LaRh2CoGa4 in R-3m, neutral Ga-on-La antisite, 32-atom cell by DFT-r2SCAN -> average nearest-neighbor outward relaxation at the defect site -0.113 Å, maximum host-atom displacement Δr_max 0.123 Å